Computed values

NiSe2 (#12); r2SCAN+SOC; DOS near EF (about ±0.2 eV) 0.533 states/eV per atom